Simulation summary

Crystal	Symmetry	Case	Method	Result
AlGe$_{5}$Bi$_{2}$	Pm	-	r2SCAN+rVV10	volume 25.6 Å³ per atom
GaKSe$_{2}$	Cmc2$_{1}$	spin-restricted	r²SCAN	calculated minimum direct band gap 2.26 eV